DFT results

[r2SCAN] Cd2InGa3O8 (R-3m), on the lattice of Zn2InGa3O8: calculated smallest direct gap = 2.529 eV
[DD-r2SCANH+SOC] Cs2ThBr2I4 (C2/m, no. 12): calculated smallest direct gap = 5.337 eV
[PBEsol] Al4P2AsSb (Pmm2, no. 25), pressure: 0.5 GPa: calculated smallest direct gap = 0.589 eV
[r2SCAN+D4] zinc-blende BeSe, pressure: 5 GPa: calculated smallest direct gap = 5.501 eV; vs expt.: BeSe (zincblende, F-43m) at ambient pressure: smallest direct gap 5.5 eV (direct gap at zone centre)